First-principles data

amorphous multicomponent oxide with In, Ga and Zn cations in a mole ratio of 1:3:2, O atom (bonded to 1 In, 1 Ga and 1 Zn at 1.81 to 2.16 Å), defect-free, quenched sample 6 | r²SCAN with semicore states (remark: such values missed their lab check; a learned potential made the glass) | oxygen-17 quadrupolar coupling C_Q 5.22 MHz
amorphous multicomponent oxide with In, Ga and Zn cations in a mole ratio of 1:4:1, In atom (bonded to 6 O; 3.69 Å from the defect) at an O vacancy holding one H (charge +1; as H on metal; the missing O was bonded to 1 In, 2 Ga and 1 Zn; nearest metals Ga at 1.8 Å, Zn at 2.1 Å, Ga at 2.3 Å, In at 2.4 Å and Ga at 3.5 Å) | HSE06 on r²SCAN geometries (remark: such values missed their lab check, which had only other elements; a learned potential made the glass) | ¹¹⁵In quadrupolar coupling constant C_Q -316 MHz
AlH(CH₃)₂* + CuI* → AlH(CH₃)₂I* + Cu* step on the (001) facet of the η2 phase of CuAl with Al/Cu termination, Miller indices referred to axes b < c < a | r²SCAN+rVV10//rev-vdW-DF2 (remark: the same calculation in rev-vdW-DF2 missed its lab check) | E_a relative to separately adsorbed reactants 1.37 eV
zinc-blende Si₀.₅Ge₀.₅ (space group F4̄3m, cubic), Zn_Si, an ordered alloy, charge -1, spin 1/2, about Cs symmetry, nucleus: Ge with 3 Si at 2.38 to 2.39 Å and 1 Zn at 2.50 Å, with the most spin | r²SCAN on HSE06 geometries (remark: probably depends on the cell's size; the isotropic part lacks core polarization) | isotropic ⁷³Ge hyperfine constant -30.4 MHz | b(⁷³Ge) (hyperfine tensor with A∥ = a + 2b) -10.8 MHz
Ir (space group Fm3̄m, cubic), (111) cleavage with N occupying interstitial sites on the fracture plane, 3.91 N per nm² or 1 per 4 primitive cells of the plane, neutral cell, cut between atomic planes 2.22 Å apart | r²SCAN+rVV10 on r²SCAN geometries (remark: not checked against measurements) | change in relaxed cleavage energy per nitrogen atom (energy of segregation from the crystal to the cleaved surface, negative means embrittlement) -3.02 eV | relative change in relaxed work of separation with respect to the pure crystal -32.1 % | relaxed W_sep (total for the two surfaces) 4.01 J/m²
ZrCl3 adsorbed on Al-terminated D023-ZrAl3(110) | RPBE//rev-vdW-DF2 (remark: the same calculation in rev-vdW-DF2 missed its lab check on binding energies) | G_ads (harmonic), 10 Pa, 200 °C -0.43 eV | G_ads (harmonic), 10 Pa, 300 °C -0.16 eV | G_ads (harmonic), 10 Pa, 400 °C 0.12 eV
Fe_Ti–V_O at the 180° (110) DW in t-PbTiO₃, with a and b clamped to SrTiO3, charge +1, defect at (0.5, 0.5, 0.5) and (0.5, 0.5, 0) of the non-polar parent's cell, one defect per 91 Å² of wall | r²SCAN on r²SCAN+rVV10 geometries (remark: not checked against measurements; the wall slides freely from some places; uncorrected for its images' field, which can attract the wall) | maximum cumulative energy rise as the domain wall passes the defect, easier direction 0.539 eV | largest overall uphill energy for the domain wall to get past the defect, harder of the two directions 0.862 eV
cubic BN (F-43m) with a 6.25% Ge fraction on the B sublattice (5.3×10²¹ cm⁻³), periodic array of neutral dopants, at the undoped r2SCAN lattice, no spin-orbit coupling | LAK on r²SCAN geometries (remark: not checked against measurements) | number of free electrons per dopant atom 1
Ga-Zn-O in the amorphous phase (Ga:Zn at. ratio 1:5), O atom (bonded to 1 Ga and 2 Zn at 1.80 to 1.91 Å), defect-free, quenched sample 3 | LAK on r²SCAN geometries (remark: such values missed their lab check; a learned potential made the glass; the sign means little, as η is near 1) | oxygen-17 quadrupolar coupling C_Q -4.16 MHz
the gas-phase abstraction SiCl(CH3)3 + CH3 → Si(CH3)3 + CH3Cl | transition-state theory with Eckart tunneling on r²SCAN-D4//ωB97X-D3(BJ) | log10(k_∞/cm³ molecule⁻¹ s⁻¹) at 100 °C -33.1 | log10(k_∞/cm³ molecule⁻¹ s⁻¹) at 200 °C -28.8 | log10(k_∞/cm³ molecule⁻¹ s⁻¹) at 300 °C -25.9 | log10(k_∞/cm³ molecule⁻¹ s⁻¹) at 400 °C -24.0
gaseous MgCpPh, name: (cyclopentadienyl)(phenyl)magnesium | ωB97M-V//ωB97X-D3(BJ) | Mg 3s weight in the excess-electron MO of the relaxed anion 51 % | C 2p weight in the excess-electron MO of the relaxed anion 8 % | C 2s weight in the excess-electron MO of the relaxed anion 6 % | fraction of the relaxed anion's excess-electron orbital outside the occupied free-atom shells 34 % | r.m.s. radius of the attached electron's orbital in the geometry-optimised anion 2.9 Å
conversion of one adsorbed N₂H₄ to 2 adsorbed NH₂ species on the rhodium (211) surface precovered by CH₂CHCH₂ at an areal density of 2.8 per nm², 1.07 nm² cell | harmonic transition-state theory on optB88-vdW//rev-vdW-DF2 (remark: the same calculation in rev-vdW-DF2 missed its lab check on clean surfaces' barriers) | log10 k_fwd (s⁻¹) at 200 °C 9.8 | log10 k_fwd (s⁻¹) at 300 °C 10.4 | log10 k_fwd (s⁻¹) at 400 °C 10.9 | lg(k_rev/s⁻¹) at 300 °C, site-normalised, unit coverages -5.2